r2SCAN predicts that Ti4CoNi in F-43m has a volume of 14.7 Å³ per atom.

r2SCAN predicts that PmUSn3 in P4/mmm has a volume of 29.4 Å³ per atom.

r2SCAN gives SrYSnSb3 in P-3m1 a volume of 32.4 Å³ per atom.

rev-vdW-DF2 gives Hf5Te12 in C2/m (no spin) a volume of 30.6 Å³ per atom.

r2SCAN+rVV10 gives RhAs2 in Pa-3 (no spin) a volume of 17.4 Å³ per atom.

r2SCAN+rVV10 gives NbPd3Te3 in Pnma a volume of 21.9 Å³ per atom.

r2SCAN+rVV10 gives NbCuCO5 in C2/m (no spin) a volume of 14.2 Å³ per atom.

r2SCAN gives Ca3CSe in C2/m (no spin) a volume of 28.6 Å³ per atom.

HSE06 gives chalcopyrite MgSiAs2 a volume of 23.4 Å³ per atom.

r2SCAN+rVV10 gives Ho2S3O12 in P2/c a volume of 12.8 Å³ per atom.

r2SCAN gives Co3V5Y in Pmmm a volume of 14.2 Å³ per atom.

r2SCAN+rVV10 gives SnTiY2O6 in Ima2 a volume of 13.0 Å³ per atom.